compound, symmetry, system, method, remark, result
gaseous InCl2(OMe), -, name: dichloro(methoxo)indium, binary-encounter-Bethe (BEB) theory on Hartree-Fock orbitals with an ωB97M-V threshold, not checked against measurements, electron-impact ionisation rate coefficient for Maxwellian electrons at kT = 2 eV 2.4e-16 m³/s; electron-impact ionisation rate coefficient for Maxwellian electrons at kT = 3 eV 2.3e-15 m³/s; electron-impact ionisation rate coefficient for Maxwellian electrons at kT = 5 eV 1.6e-14 m³/s; electron-impact ionisation rate coefficient for Maxwellian electrons at kT = 10 eV 9.1e-14 m³/s
elementary step CHCHC(O)CHCC* + O* → CCHC(O)CHCC* + OH* on Rh(211), -, -, harmonic transition-state theory on rev-vdW-DF2, this method missed its lab check on barriers, "lg(k_f/s⁻¹) at 200 °C, site-normalised, unit coverages 0.8; lg(k_f/s⁻¹) at 300 °C, site-normalised, unit coverages 2.9; lg(k_f/s⁻¹) at 400 °C, site-normalised, unit coverages 4.4; log10 of the site-normalized backward rate constant in s⁻¹ at unit coverages, 300 °C -0.5"
a-Si3N4 slab terminated by NH2 (4.3 nm⁻²) and NH (4.3 nm⁻²), -, "reaction N-H* + MoCl5 → N-MoCl4* + HCl at a full inhibitor layer of pinacolborane (bound by HBpin + H* → BC6H12O2* + H2; 1.7 per nm²), A = 1.16 nm² per cell", r2SCAN+rVV10, one patch of a glass that a learned potential made; the slab has a lower form, length of the reacting Mo–N bond in the transition-state structure 2.10 Å; shorter reacting N-H distance at the transition state 1.46 Å; longer active N-H distance in the transition state 3.14 Å; length of the reacting Mo–Cl bond in the transition-state structure 3.76 Å; length of the reacting H–Cl bond in the transition-state structure 1.45 Å
non-crystalline In–Ga–Zn oxide with [In]:[Ga]:[Zn] = 2:2:1, -, "O atom (bonded to 3 In at 2.04 to 2.14 Å), pristine, quenched model 8", HSE06 on r2SCAN geometries, such values missed their lab check; a learned potential made the glass, ¹⁷O quadrupole coupling constant (C_Q) 5.37 MHz
bare Mo(110), -, "MoO2Cl2 adsorbed on a full inhibitor layer of CF3COOH (bound by CF3COOH → C2OF3* + O* + ½ H2; 3.9 per nm²), 1.54 nm² cell, gas at 10 Pa", transition-state theory on optB88-vdW//r2SCAN+rVV10, not checked against measurements; with estimated vibrations, "log10(equilibrium coverage) of the molecularly adsorbed species at 400 °C, as a fraction of sites and with reactions neglected -2.8"
α-quartz SiO2, -, "S–H defect pair (S_O–H_i), charge +1, atom: S with 1 H at 1.37 Å, 2 Si at 2.17 to 2.19 Å and 1 O at 2.80 Å, part of the defect", r2SCAN ΔSCF, "such values missed their lab check, which had only other elements", "S 2p BE shift referenced to the sulfur-on-oxygen defect with charge 0 3.00 eV; initial-state term of ΔE_B(S 2p) (reference: S on the O site, defect charge 0) 2.96 eV; final-state contribution to the S 2p core-level shift relative to S on the O site in charge state 0 0.04 eV"
reaction CuI* + Al* → AlI* + Cu* on Al-terminated θ-CuAl2(001), -, -, RPBE//rev-vdW-DF2, this method puts whole depositions too far uphill; the surface itself rearranges, "reaction energy relative to isolated adsorbed species, without coadsorbate interactions 0.55 eV"
ZnO, -, "N–Li defect pair (N_O–Li_i), charge 0, atom: Zn with 3 O at 1.94 to 2.04 Å, 1 N at 1.96 Å and 1 Li at 2.40 Å, 2.0 Å from the defect", PBEsol ΔSCF on r2SCAN geometries, "such values missed their lab check, which had only other elements", Zn 2p XPS chemical shift relative to the defect-free host -0.18 eV
amorphous In-Zn oxide (In:Zn = 5:1), -, "H atom (neighbours Zn at 1.75 Å (which has 4 O), In at 2.10 Å (4 O); nearest O at 2.29 and 2.43 Å) at interstitial H (charge 0; as H on metal; nearest metals Zn at 1.7 Å, In at 2.1 Å, In at 3.0 Å, In at 3.1 Å and In at 3.2 Å)", LAK on r2SCAN geometries, a learned potential made the glass; the structure isn't a minimum in HSE06; this form is never the stable one in HSE06, ¹H Fermi contact hyperfine coupling 613 MHz; smallest-magnitude principal value of the ¹H hyperfine tensor 612 MHz; ¹H hyperfine interaction along the principal axis of second-strongest coupling 613 MHz; largest-magnitude principal value of the ¹H hyperfine tensor 615 MHz
gas-phase dissociative ionization e⁻ + SiH(NMe2)3 → SiH(NMe2)2 + NMe2⁺ + 2 e⁻, -, -, PBE0-D3(BJ)//ωB97X-D3(BJ), "not checked against measurements; a ground state's spin is unsure; the ion is taken intact, though it has a lower isomer", minimum energy thermochemically required for the reaction at 0 K 12.59 eV
3R-stacked bilayer MoS2 (AbA BcB), -, "biaxial strain of -1%, stacking sequence read from the bottom up, capital letters denote anions", DFT (LDA), not checked against measurements, d_int (distance between the layers' facing atomic planes) 2.910 Å; electrostatic potential jump from the vacuum below to the vacuum above -79.5 mV; rigid-layer shear mode frequency 25.6 1/cm; rigid-layer LBM frequency 37.2 1/cm; VB splitting at K (top two bands) 87 meV; average electrostatic potential at the top-layer atoms relative to the bottom-layer atoms -76.3 mV
CH3CH(CH3)NCHCNC(CH2)CH3 adsorbed on Si-terminated NiSi2(111), -, -, rev-vdW-DF2, -, q_ads (Bader) -1.72 e; adsorption-induced work function shift Δφ for a surface area of 1.54 nm² per adsorbate -0.80 eV; highest unscaled harmonic adsorbate frequency ω_max 3042 1/cm
clean Ru(0001), -, "reaction Ta(NMe2)5 → Ta(NMe2)4* + NMe2* (Ta(NMe2)5 = pentakis(dimethylamido)tantalum) at a full inhibitor layer of (dimethylamino)trimethylsilane (bound by SiMe3(NMe2) → SiC5H14N* + ½ H2; 1.9 per nm²), A = 1.57 nm² per cell", optB88-vdW//r2SCAN+rVV10, "not checked against measurements; the inhibitors move aside, over an unknown barrier", "saddle-point energy relative to the isolated reactants 1.63 eV; barrier height measured from the adsorbed state 2.45 eV; shift of the transition-state energy by the inhibitor, inhibited less uninhibited surface, each at its best site 3.18 eV"
clean W(110), -, "N atom (bonded to C and N, and to W of the surface) of intact adsorbed 1,2,4-triazole, surface coverage 0.88 nm⁻²", PBEsol ΔSCF on r2SCAN+rVV10 geometries, not checked against measurements, "core-level N 1s binding-energy shift (relative to N bonded to C and N in gaseous triazole, after adding the adsorbate-free surface's work function) -2.08 eV"
Ga on As's site near the interface of pseudomorphic Al0.25Ga0.75As on GaAs(001), -, "4.9 Å into the Al0.25Ga0.75As from interface 1, at a site bonded to 1 Al + 3 Ga", HISS, one site in one model; one charge is only metastable; not converged with the cell's size; the same calculation in HSE06 missed its lab check, +2/+1 CTL relative to the GaAs VBM -0.11 eV
surface reaction CH2OH* → HCHO* + H* on the Si-terminated PtSi(011) surface (axes b < a < c), -, -, optB88-vdW//rev-vdW-DF2, the same calculation in rev-vdW-DF2 missed its lab check, reaction barrier measured from the adsorbed reactant 0.89 eV
BPSG dielectric containing three boron and two phosphorus atoms per 14 silicon atoms (represented by Si28B6P4O75), -, "reaction Si-O + HF → Si-F + H-O of one molecule with one Si-O bond, one site chosen for a low-lying TS, d(Si–O) = 1.63 Å, ∠Si–O–Si = 126°, 4 O on the attacked Si, 2 Si on the leaving O", r2SCAN on r2SCAN+rVV10 geometries, not checked against measurements; the glass is a bond-switching model, E(pre-reaction complex) − E(empty glass) − E(free molecule) -0.16 eV
"(Lu, Ta)-codoped t-HfO2 (P42/nmc) with dopants on 6.25% and 6.25% of cation sites, respectively", -, "relaxed lattice parameters and positions (zero stress), one Hf28Lu2Ta2O64 SQS, no configurational averaging", DFT (PBEsol), "not checked against measurements; the tetragonal cell is distorted, and is tetragonal only on average", pseudocubic short-axis length 5.059 Å; intermediate edge length of the pseudocubic cell 5.064 Å; longest pseudocubic lattice parameter 5.175 Å
Ir(cyclo[CH2CH2CHCHCH2CHCHCH])(EtCp) adsorbed on Al/Ir-terminated IrAl(110), -, -, optB88-vdW//rev-vdW-DF2, the same calculation in rev-vdW-DF2 missed its lab check, formation energy referenced to solid Ir and gas-phase CH4 and H2 13.68 eV
Cu, "Fm-3m, #225", "open ledge with line direction [11-2] on the (111)-oriented surface, unreconstructed monatomic step, vicinal (243) surface, terrace width 7.6 Å, averaged over Cu atoms with coordination number 9 (cutoff 3.03 Å)", DFT (PBEsol), -, atomic shift from the bulk-truncated position perpendicular to the vicinal plane (positive toward the vacuum) -0.03 Å; mean signed deviation of bond lengths from their bulk values -0.7 %; occupied d-band center relative to the Fermi level -2.60 eV
low-density amorphous InGaZnO4 (mass density 4.75 g/cm³) containing an O_i defect, -, "at a site where it rests at charge 0 as a peroxide ion, with O bonded to Ga at 1.90 Å, In at 2.28 Å, and O bonded to Zn at 2.15 Å, In at 2.25 Å, In at 2.26 Å, Fermi level at the conduction band minimum, against ½O2", DD-PBE0, "a learned potential made the glass; not checked against measurements, and a related check on crystals missed; one site in one model; includes a lasting rearrangement of the glass", E_f (q = -2) -2.58 eV
CoAl, Pm-3m, "free-standing 0.2 nm thick (110) film, 1 atomic layer, 300 K, current along [1-10]", RPBE on rescaled PBEsol geometries, not checked against measurements, width-normalized ballistic conductance 4.48 G₀/nm; specific ballistic conductance G_b/A 1.71 ×10¹⁵ S/m²; ballistic conductance per unit area relative to bulk 4.09; conductivity normalised by its bulk value at the same constant τ 6.78; percentage of ballistic conductance carried by majority-spin electrons 54 %
"Fe–Ir pair (neutral atoms, isolated)", -, "lowest-energy state found, with respect to the isolated atoms", scalar-relativistic ωB97M-V, not checked against measurements, pair potential V(r) at r = 0.7 Å 720.0 eV; pair potential V(r) at r = 0.8 Å 403.9 eV; pair potential V(r) at r = 0.9 Å 234.1 eV
PtAl, "P2_13, #198", "unsupported (110) film with a thickness of 0.69 nm, made, 12 atomic layers, Al termination on both faces, as-cut d_12 = 0.65 Å to the mixed Al/Pt subsurface layer", DFT (r2SCAN), not checked against measurements, energy per atom relative to the bulk crystal at 0 K 0.497 eV per atom; excess energy per unit nominal surface area at 0 K 1.89 J/m^2